Simulation summary

* a shorted capacitor of tetragonal (P4mm) BaTiO3 (001) between Ir-ended IrAl(001) electrodes, 17 cation planes thick, ending in BaO, CsCl-type IrAl strained to fit the film, abrupt single-domain model: r2SCAN+rVV10 (remark: not checked against measurements; the electrode is strained by up to 6.2%; carriers spilled into the film in r2SCAN+rVV10, so barriers and fields reflect a pinned band edge, not the interface) bulk-normalized out-of-plane polarization at the film's midplane 121 %
* a shorted capacitor of wurtzite AlN (0001) between O-ended RuO2(100) electrodes, 8 cation planes thick, rutile RuO2 strained to fit the film, single domain: r2SCAN+rVV10 (remark: not checked against measurements; an electrode reconstructed; an interface reacted) bulk-normalized out-of-plane polarization at the film's midplane 97 %
* zero-bias (short-circuit) FE-ZrO2(001) (Pca2_1) capacitor with two SrO-terminated SrVO3(001) contacts, 8 cation planes thick, cubic perovskite SrVO3 strained to fit the film, abrupt single-domain model, polarization counted from cubic fluorite: r2SCAN+rVV10 (remark: not checked against measurements; the electrode is strained by up to 6.3%) bulk-normalized out-of-plane polarization at the film's midplane 113 %
* a shorted capacitor of wurtzite GaN (0001) between Ir(111) electrodes, 8 cation planes thick, fcc Ir strained to fit the film, abrupt single-domain model: r2SCAN+rVV10 (remark: not checked against measurements) bulk-normalized out-of-plane polarization at the film's midplane 101 %